1. reduced-density amorphous InGaZnO4 (ρ = 5.24 g cm⁻³), O atom (bonded to 1 Ga and 2 Zn; 3.54 Å from the defect) at interstitial H (charge +1; as a hydroxyl; nearest metals Ga at 2.4 Å, Ga at 2.5 Å, Zn at 2.9 Å, Zn at 3.1 Å and Ga at 3.2 Å): LAK on r²SCAN geometries (remark: such values missed their lab check; a learned potential made the glass) ¹⁷O quadrupole coupling C_Q (eQV_zz/h) -4.57 MHz